cubic ZrS2 (Fd-3m, No. 227) | MACE-MPA-0 (machine-learned potential) | lowest optical-branch frequency at the BZ center (negative for an imaginary mode): 45.46 1/cm
cubic LiF (Fm-3m, No. 225), +0.8% isotropic strain within the (110) plane | HSE06 | computed min. direct gap: 11.34 eV; vs observed: unstrained LiF (NaCl structure, Fm-3m): band gap 13.6 eV
monoclinic La2Zn2AlGa (Cm, No. 8) | PET-MAD-S 1.6 (machine-learned potential) | volume: 22.9 A^3/atom
tetragonal B7N4As3 (I-4m2, No. 119) | PET-OMat-S (machine-learned potential) | polycrystalline shear modulus in the Voigt-Reuss-Hill approximation: 151.4 GPa | E_Hill: 368.8 GPa | second-order elastic constant C11: 401.2 GPa | second-order elastic constant C12: 92.46 GPa | second-order elastic constant C13: 140.8 GPa | second-order elastic constant C33: 417.1 GPa